Calculated properties

When the reaction Si3H8(g) → Si2H5* + SiH3* (dissociative adsorption) at two top atoms that face each other across a trough (bare Si and bare Si) on otherwise hydrogen-terminated Si(110) surface (1.25 nm² cell) is calculated with HSE06-D3(BJ)//r2SCAN+rVV10 (remark: not checked against measurements), the adsorption energy before reaction (negative if bound) is -0.62 eV and the reaction energy (from the separated reactants to the product) is -2.82 eV.
We ran HSE06-D3(BJ)//r2SCAN+rVV10 with a CCSD(T) cluster correction on the reaction O-SiMe(NMe2)2* + H2O → O-SiMe(NMe2)(OH)* + HNMe2 (co-reactant's ligand exchange; following O-H* + SiMe(NMe2)3 → O-SiMe(NMe2)2* + HNMe2; the grafted Si is bonded to one O of the surface) on α-cristobalite SiO2(101) with 4.9 single silanols per nm² (1.63 nm² cell) (remark: not checked against measurements) and found that its adsorption energy before reaction (negative if bound) is -0.72 eV and its reaction energy (from the separated reactants to the separated products) is -0.17 eV.